[PBE+D3(BJ)] AlPS4 (P222), Br substituting for S (site 2 of 2), 1 in 16: substitution energy = 0.33 eV
[PBE] Pb4S2SeTe (R3m), As substituting for Se, 1 in 4: substitution energy = 1.61 eV
[r2SCAN+rVV10] HfTiSi2 (Pmc21), Mn substituting for Ti, 1 in 8 (remark: doubtful: it includes the strain energy of another functional's geometry): substitution energy = 1.76 eV
[r2SCAN] C54-titanium disilicide, In_Si defect, 1-in-24 doping, with +2.4% equibiaxial strain parallel to (001) (remark: doubtful: it includes the strain energy of another functional's geometry): substitution energy = 1.33 eV